With PBEsol, we obtain for fluorite-type cobalt disilicide an average DOS within approximately ±0.2 eV of the Fermi level of 0.339 states/eV per atom and an average electron speed at the Fermi level of 7.527 10⁵ m/s.
With optB86b-vdW, we obtain for ZrVCo₄Si₄ (space group C2/m, #12) (keeping the Co₄HfZrSi₄ lattice) an average DOS within approximately ±0.2 eV of the Fermi level of 0.654 states/eV per atom, a spin polarisation of the electronic states near the Fermi level of 12.86 % and a largest local spin magnetic moment μ_spin of 0.906 μB.
With LDA, we obtain for VTi₂ZrSi₄ (space group Pmm2, #25) (under 4 GPa) an average DOS within approximately ±0.2 eV of the Fermi level of 0.551 states/eV per atom.
Calculations on a free-standing 2D crystal of NbHfS₄ (in-plane strain: +1%, biaxial) with r²SCAN yield an average DOS within approximately ±0.2 eV of the Fermi level of 0.398 states/eV per atom.
With revTPSS, we obtain for ZnHf₃ (space group Pmm2, #25) an average DOS within approximately ±0.2 eV of the Fermi level of 0.858 states/eV per atom and an average electron speed at the Fermi level of 2.181 10⁵ m/s.
With RPBE, we obtain for PdBi (space group P6₃/mmc, #194) (uniaxially strained by +0.8% along [11̄00]) an average DOS within approximately ±0.2 eV of the Fermi level of 0.478 states/eV per atom and an average electron speed at the Fermi level of 8.572 10⁵ m/s.
Calculations on CoPtB₂ (space group Pmn2₁, #31) with LDA yield an average DOS within approximately ±0.2 eV of the Fermi level of 0.402 states/eV per atom.
With PBEsol+SOC, we obtain for AlCdAuSc (space group F4̄3m, #216) an average DOS within approximately ±0.2 eV of the Fermi level of 0.343 states/eV per atom and an average electron speed at the Fermi level of 6.959 10⁵ m/s.
Calculations on ZnFe₄B₄Si (space group Cmmm, #65) (ferromagnetic) with PW91 yield an average DOS within approximately ±0.2 eV of the Fermi level of 0.453 states/eV per atom, a spin polarisation of the electronic states near the Fermi level of 2.48 % and a largest local spin magnetic moment μ_spin of 1.217 μB.
With PBEsol, we obtain for NiFeV₆ (space group Pm3̄, #200) (remark: doubtful: the average over energy may be far from the value at the Fermi level itself, and can even change the other way) an average DOS within approximately ±0.2 eV of the Fermi level of 0.878 states/eV per atom.
With PBE, we obtain for Pt₄GeSi₃ (space group R3m, #160) an average DOS within approximately ±0.2 eV of the Fermi level of 0.242 states/eV per atom.
With LDA, we obtain for Ni₂Pd₂SiGe₃ (space group Pm, #6) (+1.5% biaxial strain parallel to (001)) an average DOS within approximately ±0.2 eV of the Fermi level of 0.291 states/eV per atom.